Calculated properties

formula; symmetry; system; measured; theory; remark; result
ordered CdSe0.5S0.5; P-4m2; -; -; PET-OMAD-S (machine-learned potential); -; "highest zone-centre vibration of the computed cell 265.3 cm⁻¹; energy of mixing from CdSe and CdS in the F-43m structure 5.268 meV/atom"
LiO4I; I4_1/a; two-dimensional crystal, 5 layers thick; -; PBE+D3(BJ); doubtful; hole mass (harmonic mean over directions) 3.490 m_e
NbMoCN; P3m1; -; -; PBE; -; "lattice constant a 2.966 Å; lattice constant c 5.523 Å"
CdZnSSe; P3m1; In substituting for Zn (site 3 of 3), 1 in 9; -; PBE; -; "lattice constant a 4.140 Å; lattice constant c 20.42 Å; mean distance from the doped site to its 4 nearest neighbours 2.736 Å; change in volume per atom 2.280 %"
Bi2Sb4Se6Te3; C2/m; -; -; PET-MAD-S 1.6+D3(BJ) (machine-learned potential); -; lowest optical phonon at the zone centre (negative if imaginary) 42.29 cm⁻¹
KLiBiNbO6; R3; -; -; PBE; -; volume 14 Å³/atom
Zn3S2Se; R3m; (11-20) surface, 7.7 Å film; -; PBEsol; -; electron affinity 3.6 eV
h-TiAl2; -; (100) facet, 7.8 Å thin film; -; r2SCAN; -; calculated band gap 0.0 eV
InGa2P3; I-4m2; -; -; PBEsol; -; formation energy -0.3 eV/atom
Ta2W2CN3; P3m1; -; -; r2SCAN; -; density of states within about 0.4 eV of the Fermi level 0.220 states/eV per atom
NbMo3Co8; P-4m2; -; -; r2SCAN; -; "density of states within about 0.4 eV of the Fermi level 1.050 states/eV per atom; spin polarisation near the Fermi level -23.76 %; largest spin moment on one atom 1.884 μB"
SrCa2MgPb2; Pmn21; (100) surface, 5.1 Å film; -; PBE; -; "mean distance to the nearest neighbour 3.032 Å; distance between the film's outermost nuclei 2.884 Å; shortest distance between two atoms 2.852 Å"
ZnHgSSe; P3m1; (11-20) facet, 8.3 Å thin film; -; PBE; -; surface energy 0.2 J/m2
CSi3; P3m1; -; -; PBEsol; -; "lattice constant a 3.373 Å; lattice constant c 5.905 Å; density 2.747 g/cm³; mean distance to the nearest neighbour 2.023 Å; shortest distance between two atoms 1.916 Å"
ordered Hf0.5Ti0.5N; Pmmn; (010) facet, 4.4 Å thin film; -; PBE; -; calculated band gap 0.0 eV
Ga3AlP2As2; Cm; (010) facet, 7.9 Å thin film; -; revPBE; -; ionization energy 5.2 eV
MAX-phase Ti2AlN; -; -; -; r2SCAN; -; density of states within about 0.4 eV of the Fermi level 0.426 states/eV per atom
ζ′-Au5Sn; -; neutral missing Au atom (next to 9 Au and 3 Sn), simulation box of 24 atoms; -; r2SCAN; -; "mean outward shift of the defect site's first shell of neighbours -0.068 Å; largest shift of a host atom 0.148 Å"
ZrSn2; Fddd; (010) facet, 12.1 Å thin film; -; PBE; -; density of states within about 0.2 eV of the Fermi level 0.562 states/eV per atom
GaN; -; (10-10) facet, 13.8 Å thin film; "GaN (P63mc): ionisation energy = 7.5 eV (p-type; sum of electron affinity and band gap)"; r2SCAN; -; ionization energy 6.0 eV
InGaAlN3; P3m1; neutral interstitial N, 36-atom host supercell, chemical potentials taken from the elemental phases; -; PBE; -; formation energy 3.2 eV
IrPtSi2; Pmn2_1; (100) facet, 7.1 Å thin film; -; LDA; -; work function 5.1 eV
CaCd2Sb2; P-3m1; (10-11) facet, 14.2 Å thin film; -; PBEsol; -; surface energy 0.6 J/m2
Ta3N5; Cmcm; (001) surface, 15.4 Å film; -; optB88-vdW; doubtful: it includes the strain energy of another functional's geometry; surface energy 1.9 J/m2